1. S impurity occupying the Si site with 1 Ge and 3 Si neighbours on the film side of the interface between Si0.5Ge0.5 and amorphous Ti0.50(Si,Ge)0.50 (site 2, sample 7): PET-MAD (a learned potential, unrelaxed) impurity segregation energy from the bulk -1.46 eV
2. Ga for Si in plane 5 (site 1, with 4 Si as neighbours) at a contact of amorphous Ti0.50Si0.50 on Si, sample 2: r²SCAN (VASP, relaxed) impurity segregation energy from the bulk -0.595 eV, ΔSBH for electrons 0.790 eV, dopant-induced volume change 1.12 Å3
3. As_Ge at the a-Ti0.50Ge0.50/Ge contact (plane 2, site 2, 4 Ge neighbours, sample 1): r²SCAN (our DFT code, unrelaxed) impurity segregation energy from the bulk -0.4 eV, ΔSBH for electrons -0.347 eV
4. B_Si at the a-Ti0.50Si0.50/Si contact (plane 4, site 3, 4 Si neighbours, sample 6): HSE06 + SOC impurity segregation energy from the bulk -0.528 eV, ΔSBH for electrons 0.817 eV
5. sample 4 of the a-Ti0.33(Si,Ge)0.67/Si0.5Ge0.5 contact stack with P in place of Ge in the film (site 4, coordination shell of 2 Ti, 3 Ge and 1 Si): r²SCAN (VASP, relaxed) impurity segregation energy from the bulk -0.697 eV, ΔSBH for electrons -0.057 eV, dopant-induced volume change -3.15 Å3
6. Se substituting for Ge in the amorphous Ti0.50(Si,Ge)0.50 contact film on Si0.5Ge0.5 (site 4 with 3 Ti, 1 Ge and 2 Si neighbors, wide sample 10): PET-MAD (a learned potential, unrelaxed) impurity segregation energy from the bulk -2.19 eV
7. Ga_Si at the a-Ni0.50Si0.50/Si contact (plane 3, site 1, 4 Si neighbours, sample 3): HSE06 (VASP, unrelaxed) impurity segregation energy from the bulk -0.098 eV, ΔSBH for electrons 0.491 eV
8. As dopant occupying Si site 1 in the amorphous Ti0.50Si0.50 contact film on Si (wide sample 4, neighboring atoms: 2 Ti and 4 Si): PET-MAD (a learned potential, unrelaxed) impurity segregation energy from the bulk -0.226 eV
9. substitutional Sb on Ge site 7 (1 Ti, 2 Ge and 1 Si neighbors) in plane 2 of the amorphous Ti0.50(Si,Ge)0.50/Si0.5Ge0.5 contact (wide sample 9): r²SCAN (VASP, relaxed) impurity segregation energy from the bulk -1.30 eV, ΔSBH for electrons -0.147 eV, dopant-induced volume change 8.18 Å3
10. Se dopant occupying Si site 1 in the amorphous Ti0.50Si0.50 contact film on Si (wide sample 1, neighboring atoms: 4 Ti and 3 Si): PET-MAD (a learned potential, unrelaxed) impurity segregation energy from the bulk -1.03 eV
11. sample 10 of silicon contacted by amorphous Ti0.50Si0.50 with the Si atom at site 2 of plane 1 (adjacent to 2 Ti and 2 Si) replaced by Sb: r²SCAN (VASP, unrelaxed) impurity segregation energy from the bulk -1.58 eV, ΔSBH for electrons -0.253 eV
12. In_Si at the a-Pt0.50Si0.50/Si contact (plane 4, site 1, 4 Si neighbours, sample 3): r²SCAN (VASP, relaxed, k points: 4, spin orbit: False) impurity segregation energy from the bulk -0.2 eV, ΔSBH for electrons -0.156 eV, dopant-induced volume change 10.4 Å3
13. sulfur incorporated in the film on the silicon site surrounded by 7 titanium and 1 silicon atoms (site 3) in sample 7 of silicon contacted with amorphous Ti0.50Si0.50: r²SCAN (VASP, relaxed) impurity segregation energy from the bulk -2.35 eV, ΔSBH for electrons -0.00645 eV, dopant-induced volume change 0.0302 Å3
14. In replacing Si in atomic layer 3 of the interface between amorphous Ti0.50(Si,Ge)0.50 and Si0.5Ge0.5 (site 1, coordinated to 2 Ge and 2 Si, wide sample 1): HSE06 + SOC impurity segregation energy from the bulk -0.329 eV, ΔSBH for electrons 0.294 eV
15. sulfur incorporated in the film on the germanium site surrounded by 2 nickel and 3 germanium atoms (site 2) in sample 3 of germanium contacted with amorphous Ni0.50Ge0.50: r²SCAN (VASP, relaxed) impurity segregation energy from the bulk -1.84 eV, ΔSBH for electrons -0.133 eV, dopant-induced volume change -3.85 Å3
16. P_Si at the a-Ti0.50Si0.50/Si contact (plane 3, site 1, 4 Si neighbours, sample 22): PET-MAD (a learned potential, unrelaxed) impurity segregation energy from the bulk -0.215 eV